Simulation summary

Within r2SCAN+rVV10+SOC, Pd replacing S (3-fold site) in monoclinic Sb2AsS2 (C2/m) (1 in 12) (remark: doubtful: it includes the strain energy of another functional's geometry) is found to have a substitutional energy of 1.04 eV. Cd replacing Ag (site 1 of 3) in orthorhombic Ag5IrSc6 (Immm) (1 in 10) was studied in DFT-PBEsol, where its average DOS within approximately ±0.4 eV of the Fermi level equals 0.829 states/eV per atom. Within DFT (r2SCAN), the (110) facet of tetragonal NiCoFe3 (P4mm) (3.5 Å film) is found to have a vacuum work function of 4.56 eV. A neutral vacant Rb site (6-fold site) in glaserite-type Rb1.5Na0.5RuO4 (42-atom cell, from the pure elements) was studied in MACE-MPA-0 (machine-learned potential), where its energy of formation equals 2.60 eV.